Computed values

PET-OMAD-S (machine-learned potential) gives monoclinic ordered Sn0.5Si0.5Ge2N4 (Pm, monoclinic) an isotropic shear modulus μ (Hill approximation) of 70.08 GPa, an isotropic Young's modulus in the Voigt–Reuss–Hill (VRH) scheme of 179.3 GPa, a maximum phonon frequency at Γ (simulation cell) of 922.5 1/cm, a SnGe2N4–SiGe2N4 mixing energy (P21/m endmembers as reference) of 42.08 meV/atom, a ν_H of 0.280 and a calculated Vickers hardness (empirical relation) of 10.58 GPa.

PET-OMat-S (machine-learned potential) predicts that orthorhombic MoNTi (Imma, orthorhombic) has an isotropic shear modulus μ (Hill approximation) of 90.86 GPa and an isotropic Young's modulus in the Voigt–Reuss–Hill (VRH) scheme of 241.7 GPa.

PET-MAD-S 1.6+D3(BJ) (machine-learned potential) gives cubic Ag3NbS4 (P-43m, cubic) an isotropic shear modulus μ (Hill approximation) of 13.49 GPa, an isotropic Young's modulus in the Voigt–Reuss–Hill (VRH) scheme of 33.96 GPa, an elastic modulus C11 of 55.58 GPa, an elastic modulus C12 of 7.37 GPa, an elastic modulus C44 of 8.96 GPa and a maximum phonon frequency at Γ (simulation cell) of 385.7 1/cm.

SevenNet-l3i5+D3(BJ) (machine-learned potential) predicts that tetragonal ordered In0.5Ga0.5N (P-4m2, tetragonal) has an isotropic shear modulus μ (Hill approximation) of 65.50 GPa, an isotropic Young's modulus in the Voigt–Reuss–Hill (VRH) scheme of 171.9 GPa, an InN–GaN mixing energy (F-43m endmembers as reference) of 42.05 meV/atom, a ν_H of 0.312, an isotropic aggregate V_P of 6.070 km/s and a polycrystalline transverse sound velocity of 3.171 km/s.

DFT (PBE) gives rhombohedral As5Sb3 (R3m, rhombohedral) an isotropic shear modulus μ (Hill approximation) of 24.23 GPa, an isotropic Young's modulus in the Voigt–Reuss–Hill (VRH) scheme of 59.88 GPa, a maximum phonon frequency at Γ (simulation cell) of 211.9 1/cm and a mixing energy relative to Sb and As in the R-3m structure of 5.190 meV/atom.

Stillinger-Weber (force field) gives orthorhombic ordered Cd0.2Zn0.8S0.2Te0.8 (Imm2, orthorhombic) an isotropic shear modulus μ (Hill approximation) of 23.79 GPa and an isotropic Young's modulus in the Voigt–Reuss–Hill (VRH) scheme of 62.78 GPa.

PET-OMAD-S (machine-learned potential) predicts that tetragonal HfN3Ti2 (I4/mmm, tetragonal) has an isotropic shear modulus μ (Hill approximation) of 153.8 GPa, an isotropic Young's modulus in the Voigt–Reuss–Hill (VRH) scheme of 382.6 GPa, an elastic modulus C11 of 462.0 GPa, an elastic modulus C12 of 204.8 GPa, an elastic modulus C13 of 96.75 GPa and an elastic modulus C33 of 520.1 GPa.

PET-OMat-S (machine-learned potential) predicts that orthorhombic Ag2CuSn (Pmn21, orthorhombic) has an isotropic shear modulus μ (Hill approximation) of 18.77 GPa, an isotropic Young's modulus in the Voigt–Reuss–Hill (VRH) scheme of 52.29 GPa, a ν_H of 0.393, an isotropic aggregate V_P of 3.386 km/s, a polycrystalline transverse sound velocity of 1.423 km/s and a Debye temperature Θ_D from the average sound velocity of 183.4 K.

DFT (PBEsol) gives tetragonal BiFe2SbV2 (P-4m2, tetragonal) an isotropic shear modulus μ (Hill approximation) of 44.37 GPa, an isotropic Young's modulus in the Voigt–Reuss–Hill (VRH) scheme of 122.3 GPa, a VFeSb–VFeBi mixing energy (F-43m endmembers as reference) of 4.584 meV/atom, a ν_H of 0.378, an isotropic aggregate V_P of 4.928 km/s and a polycrystalline transverse sound velocity of 2.182 km/s.

MACE-MPA-0 (machine-learned potential) gives cubic BeCo2Fe (Fm-3m, cubic) an isotropic shear modulus μ (Hill approximation) of 93.72 GPa, an isotropic Young's modulus in the Voigt–Reuss–Hill (VRH) scheme of 242.6 GPa, a maximum phonon frequency at Γ (simulation cell) of 446.3 1/cm, a ν_H of 0.294, an isotropic aggregate V_P of 6.621 km/s and a polycrystalline transverse sound velocity of 3.576 km/s.

DFT (PBEsol) predicts that orthorhombic Al2NP (Pmn21, orthorhombic) has an isotropic shear modulus μ (Hill approximation) of 50.90 GPa, an isotropic Young's modulus in the Voigt–Reuss–Hill (VRH) scheme of 133.7 GPa, a maximum phonon frequency at Γ (simulation cell) of 620.5 1/cm, a ν_H of 0.313, a calculated Vickers hardness (empirical relation) of 7.686 GPa and an isotropic aggregate V_P of 8.150 km/s.

SevenNet-l3i5 (machine-learned potential) gives orthorhombic Br2Cs2I4PbSn (Pmmm, orthorhombic) an isotropic shear modulus μ (Hill approximation) of 6.75 GPa, an isotropic Young's modulus in the Voigt–Reuss–Hill (VRH) scheme of 18.00 GPa and a maximum phonon frequency at Γ (simulation cell) of 112.9 1/cm.

EAM (force field) gives orthorhombic CoFePd2 (Pmmm, orthorhombic) an isotropic shear modulus μ (Hill approximation) of 59.03 GPa, an isotropic Young's modulus in the Voigt–Reuss–Hill (VRH) scheme of 160.1 GPa, a ν_H of 0.356, an isotropic aggregate V_P of 5.076 km/s, a polycrystalline transverse sound velocity of 2.398 km/s and a Debye temperature Θ_D from the average sound velocity of 339.5 K.

SevenNet-0 (machine-learned potential) gives Li4Ag8ZnGa3 (Pm-3m) an isotropic shear modulus μ (Hill approximation) of 7.99 GPa, an isotropic Young's modulus in the Voigt–Reuss–Hill (VRH) scheme of 23.04 GPa, a maximum phonon frequency at Γ (simulation cell) of 260.5 1/cm, a LiAg2Ga–LiAg2Zn mixing energy (Fm-3m endmembers as reference) of -3.988 meV/atom and a ν_H of 0.441.

PET-OMat-S (machine-learned potential) predicts that orthorhombic As2FeMo (Pmn21, orthorhombic) has an isotropic shear modulus μ (Hill approximation) of 67.93 GPa, an isotropic Young's modulus in the Voigt–Reuss–Hill (VRH) scheme of 174.5 GPa, a ν_H of 0.285, an isotropic aggregate V_P of 5.287 km/s, a polycrystalline transverse sound velocity of 2.901 km/s and a Debye temperature Θ_D from the average sound velocity of 386.1 K.

MACE-MPA-0 (machine-learned potential) predicts that rhombohedral AlGaHgO4 (R3m, rhombohedral) has an isotropic shear modulus μ (Hill approximation) of 32.75 GPa, an isotropic Young's modulus in the Voigt–Reuss–Hill (VRH) scheme of 91.74 GPa, an elastic modulus C11 of 208.7 GPa, an elastic modulus C12 of 142.2 GPa, an elastic modulus C13 of 105.6 GPa and an elastic modulus C33 of 262.2 GPa.

MACE-MPA-0 (machine-learned potential) predicts that triclinic AsO14P3Si2 (P1, triclinic) has an isotropic shear modulus μ (Hill approximation) of 94.61 GPa, an isotropic Young's modulus in the Voigt–Reuss–Hill (VRH) scheme of 233.8 GPa, a maximum phonon frequency at Γ (simulation cell) of 1176 1/cm, a SiP2O7–SiAs2O7 mixing energy (P21/c endmembers as reference) of 6.504 meV/atom, a ν_H of 0.236 and an isotropic aggregate V_P of 8.640 km/s.

PET-OMat-S (machine-learned potential) gives CoPtSi2 (Pmc21) an isotropic shear modulus μ (Hill approximation) of 82.71 GPa, an isotropic Young's modulus in the Voigt–Reuss–Hill (VRH) scheme of 215.6 GPa, a ν_H of 0.303, an isotropic aggregate V_P of 5.530 km/s, a polycrystalline transverse sound velocity of 2.940 km/s and a Debye temperature Θ_D from the average sound velocity of 411.2 K.

PET-OMAD-S+D3(BJ) (machine-learned potential) gives Zn2SO (P-4m2) an isotropic shear modulus μ (Hill approximation) of 32.85 GPa, an isotropic Young's modulus in the Voigt–Reuss–Hill (VRH) scheme of 89.44 GPa, a ZnO–ZnS mixing energy (F-43m endmembers as reference) of 85.79 meV/atom, a ν_H of 0.361, an isotropic aggregate V_P of 5.487 km/s and a polycrystalline transverse sound velocity of 2.558 km/s.

DFT (PBEsol) gives GeC7 (P-43m) an isotropic shear modulus μ (Hill approximation) of 319.9 GPa, an isotropic Young's modulus in the Voigt–Reuss–Hill (VRH) scheme of 727.9 GPa, a mixing energy relative to Ge and C in the Fd-3m structure of 690.6 meV/atom, a ν_H of 0.138, a calculated Vickers hardness (empirical relation) of 48.30 GPa and an isotropic aggregate V_P of 12.87 km/s.

PET-OMat-S (machine-learned potential) gives Ga4Sb2AsP (P-42m) an isotropic shear modulus μ (Hill approximation) of 34.24 GPa, an isotropic Young's modulus in the Voigt–Reuss–Hill (VRH) scheme of 84.48 GPa, a maximum phonon frequency at Γ (simulation cell) of 296.6 1/cm, a Ga4As3P–Ga4Sb3P mixing energy (P-43m endmembers as reference) of 17.21 meV/atom, a ν_H of 0.234 and a calculated Vickers hardness (empirical relation) of 5.170 GPa.

DFT (PBEsol) predicts that monoclinic AlInSe3 (Cc, monoclinic) has an isotropic shear modulus μ (Hill approximation) of 16.17 GPa, an isotropic Young's modulus in the Voigt–Reuss–Hill (VRH) scheme of 40.37 GPa, a maximum phonon frequency at Γ (simulation cell) of 397.6 1/cm, a ν_H of 0.248, an isotropic aggregate V_P of 3.202 km/s and a polycrystalline transverse sound velocity of 1.853 km/s.

PET-OMat-S (machine-learned potential) gives Ta5MoC6 (C2/m) an isotropic shear modulus μ (Hill approximation) of 182.9 GPa, an isotropic Young's modulus in the Voigt–Reuss–Hill (VRH) scheme of 460.0 GPa, a ν_H of 0.257, an isotropic aggregate V_P of 6.471 km/s, a polycrystalline transverse sound velocity of 3.699 km/s and a Debye temperature Θ_D from the average sound velocity of 548.5 K.

r2SCAN meta-GGA predicts that L10 CuNi (P4/mmm) has an isotropic shear modulus μ (Hill approximation) of 70.52 GPa, an isotropic Young's modulus in the Voigt–Reuss–Hill (VRH) scheme of 188.9 GPa, a mixing energy relative to Ni and Cu in the Fm-3m structure of 83.18 meV/atom, a ν_H of 0.339, an isotropic aggregate V_P of 5.569 km/s and a polycrystalline transverse sound velocity of 2.748 km/s. In the lab, Cu0.5Ni0.5 (alloy, Fm-3m) shows a Young's modulus of 200 GPa (film, homogeneous annealed foil, (111) texture, in-plane, microtensile test).